Computed values

Li2Ag4P6O18·2H2O [P-1] was studied in r²SCAN, where its elastic tensor component C11 equals 61.6 GPa, its elastic tensor component C12 equals 33.3 GPa, its elastic tensor component C13 equals 33.8 GPa, its elastic tensor component C22 equals 81.8 GPa, its elastic tensor component C23 equals 46.5 GPa and its elastic tensor component C33 equals 77.9 GPa. WCl4 [P-1] was studied in r²SCAN+U+rVV10, where its elastic tensor component C11 equals 30.0 GPa, its elastic tensor component C12 equals 12.0 GPa, its elastic tensor component C13 equals 11.1 GPa, its elastic tensor component C22 equals 45.2 GPa, its elastic tensor component C23 equals 11.7 GPa and its elastic tensor component C33 equals 27.7 GPa.